## B3 MgO
rigid-ion Morse (force field) results
aggregate compressional wave velocity V_P: 7.645 km s⁻¹
speed of sound (shear waves, polycrystal): 3.295 km s⁻¹
Debye temperature derived from elastic moduli: 482.4 K
observed: MgO (periclase, Fm-3m): longitudinal speed of sound 9.7 km/s (298 K, isotropic aggregate (VRH)), Debye temperature 942 K (298 K, from elastic constants, from room-temperature elastic data); MgO (rock salt, Fm-3m): transverse speed of sound 6.051 km/s (298 K, Hill average of single-crystal elastic constants, ultrasonic pulse)

## double perovskite Cs2NaScCl6 (space group Fm-3m)
PET-OMat-S+D3(BJ) (machine-learned potential) results
aggregate compressional wave velocity V_P: 3.623 km s⁻¹
speed of sound (shear waves, polycrystal): 2.088 km s⁻¹
Debye temperature derived from elastic moduli: 225.1 K

## CdCs2I6Pb (space group Fm-3m)
PET-MAD-S 1.6 (machine-learned potential) results
aggregate compressional wave velocity V_P: 2.417 km s⁻¹
speed of sound (shear waves, polycrystal): 1.255 km s⁻¹
Debye temperature derived from elastic moduli: 116.3 K

## PbZrO3 (space group Pm-3m), at 5 GPa
SevenNet-l3i5 (machine-learned potential) results
aggregate compressional wave velocity V_P: 5.915 km s⁻¹
speed of sound (shear waves, polycrystal): 3.132 km s⁻¹
Debye temperature derived from elastic moduli: 427.6 K

## Cu3Ni (space group Pm-3m)
EAM (force field) results
aggregate compressional wave velocity V_P: 4.900 km s⁻¹
speed of sound (shear waves, polycrystal): 2.618 km s⁻¹
Debye temperature derived from elastic moduli: 384.5 K

## CdCs2F6Mo (space group Fm-3m)
MACE-MPA-0 (machine-learned potential) results
aggregate compressional wave velocity V_P: 2.197 km s⁻¹
speed of sound (shear waves, polycrystal): 0.922 km s⁻¹
Debye temperature derived from elastic moduli: 112.8 K

## B2 FeTi
PET-OMat-S (machine-learned potential) results
aggregate compressional wave velocity V_P: 6.791 km s⁻¹
speed of sound (shear waves, polycrystal): 3.745 km s⁻¹
Debye temperature derived from elastic moduli: 530.0 K
observed: Debye temperature 529 K (CsCl type, Mossbauer lattice temperature from 78-295 K slope, bare Fe atom mass assumed, 57Fe Mossbauer recoil-free fraction)

## HgPd3 (space group Pm-3m)
PET-OMAD-S (machine-learned potential) results
aggregate compressional wave velocity V_P: 3.845 km s⁻¹
speed of sound (shear waves, polycrystal): 1.567 km s⁻¹
Debye temperature derived from elastic moduli: 211.1 K